Na3VCl6 in #5
functional: r2SCAN + spin-orbit coupling
MAE density: 0.0024 MJ/m³
magnetic anisotropy ΔE: 0.0035 meV per magnetic atom

EuPtCd in #62
functional: r2SCAN+U
asymptotic Curie temperature: 22 K